First-principles data

P substituting for Rh at the Σ5 (310)[001] symmetric tilt grain boundary in CsCl-type RhAl, substituting for Rh 1.6 Å from the boundary plane, one solute atom per 0.84 nm² by DFT (r2SCAN) (remark: not checked against measurements) => solute segregation energy, referenced to a substitutional site in bulk RhAl (negative values favour segregation) -1.18 eV